DFT results

HSE run on Al2Co3W in P4/mmm, biaxial ε_∥ = +0.75%, (001) plane finished: lowest zone-center optical phonon frequency (negative if imaginary) = 120.6 cm-1
PET-OMat-S (machine-learned potential) run on Al2Co3Ge2 in Immm finished: lowest zone-center optical phonon frequency (negative if imaginary) = 108.8 cm-1
GGA-PBEsol run on BiTa2K3O9 in P-3m1 finished: lowest zone-center optical phonon frequency (negative if imaginary) = 130.3 cm-1, orientationally averaged electronic relative permittivity ε_r,∞ = 5.537, zero-frequency electronic refractive index (directional average) = 2.353, linear birefringence (e-ray index minus o-ray index) = -0.010
r2SCAN+rVV10 run on Ge5SnS5Te in P3m1, biaxial ε_∥ = -2.4%, (0001) plane (remark: doubtful: it relaxed to a cell whose proportions differ from the given one's by over 8%) finished: lowest zone-center optical phonon frequency (negative if imaginary) = 15.52 cm-1
GGA-PBEsol run on In3VNb2Hf6 in Cmmm finished: lowest zone-center optical phonon frequency (negative if imaginary) = 47.72 cm-1
GGA-PBEsol run on MoMn2Al in Fm-3m, -4.5% biaxial strain in the (001) plane, other dimensions held finished: lowest zone-center optical phonon frequency (negative if imaginary) = 237.6 cm-1
HSE06+D3(BJ) run on tungsten thiotetrachloride in P-1, at 0.5 GPa finished: lowest zone-center optical phonon frequency (negative if imaginary) = 48.52 cm-1
GGA-PBEsol run on MgAg2GeTe4 in I-4 finished: lowest zone-center optical phonon frequency (negative if imaginary) = 26.02 cm-1
DFT-LDA run on HgSn4S5 in R-3m finished: lowest zone-center optical phonon frequency (negative if imaginary) = 40.10 cm-1
GGA-PBEsol run on lanthanum lutetium oxide in P-6m2 finished: lowest zone-center optical phonon frequency (negative if imaginary) = 83.29 cm-1, orientationally averaged electronic relative permittivity ε_r,∞ = 3.736, average lattice thermal conductivity at 300 K = 11.16 W m-1 K-1, κ_L (⊥ c, 300 K) = 9.232 W m-1 K-1, c-axis lattice thermal conductivity at 300 K = 15.01 W m-1 K-1, mean κ_lat of the monoisotopic crystal at T = 300 K = 11.16 W m-1 K-1
GGA-PBEsol run on Li2CsCl2I in P21/m finished: lowest zone-center optical phonon frequency (negative if imaginary) = 25.58 cm-1, orientationally averaged electronic relative permittivity ε_r,∞ = 2.772, zero-frequency electronic refractive index (directional average) = 1.665
HISS+SOC run on SrBaS2O8 in R-3 finished: lowest zone-center optical phonon frequency (negative if imaginary) = 65.19 cm-1
GGA-PBEsol run on Ga3Al2N2As3 in I-4m2 finished: lowest zone-center optical phonon frequency (negative if imaginary) = 57.64 cm-1
PET-OMat-S+D3(BJ) (machine-learned potential) run on Mg3HgSe3Te in P3m1, biaxial ε_∥ = +1.2%, (11-20) plane finished: lowest zone-center optical phonon frequency (negative if imaginary) = 22.28 cm-1
GGA-PBEsol run on CaMgRh2N2 in Fmmm finished: lowest zone-center optical phonon frequency (negative if imaginary) = 78.67 cm-1
EAM (force field) run on MoCuAl in Imma finished: lowest zone-center optical phonon frequency (negative if imaginary) = 30.49 cm-1
GGA-PBEsol run on Sr3GeO in Imma finished: lowest zone-center optical phonon frequency (negative if imaginary) = 12.92 cm-1
HSE run on YZn2Al2 in I4/mmm finished: lowest zone-center optical phonon frequency (negative if imaginary) = 102.1 cm-1
GGA-PBEsol run on cadmium metaborate in Cccm finished: lowest zone-center optical phonon frequency (negative if imaginary) = 43.15 cm-1, orientationally averaged electronic relative permittivity ε_r,∞ = 3.534, zero-frequency electronic refractive index (directional average) = 1.880
rVV10 run on TiZrTe4 in P2/m, under biaxial strain of +2.4% in the (100) plane, other dimensions fixed finished: lowest zone-center optical phonon frequency (negative if imaginary) = 53.38 cm-1
GGA-PBEsol run on In3AlBi4 in P-43m (remark: metallic, and in good metals electrons carry most of the heat; the lattice part leaves out scattering by electrons, so may be too high) finished: lowest zone-center optical phonon frequency (negative if imaginary) = 18.34 cm-1, average lattice thermal conductivity at 300 K = 4.061 W m-1 K-1, mean κ_lat of the monoisotopic crystal at T = 300 K = 4.062 W m-1 K-1
SevenNet-l3i5 (machine-learned potential) run on Pd2LaGeSi in I4mm, at the lattice parameters of LaCu2GeSi finished: lowest zone-center optical phonon frequency (negative if imaginary) = 98.19 cm-1
HSE run on ReNiB2 in Amm2 finished: lowest zone-center optical phonon frequency (negative if imaginary) = 125.0 cm-1
MACE-MPA-0 (machine-learned potential) run on Ba2AuO3 in Immm finished: lowest zone-center optical phonon frequency (negative if imaginary) = 56.21 cm-1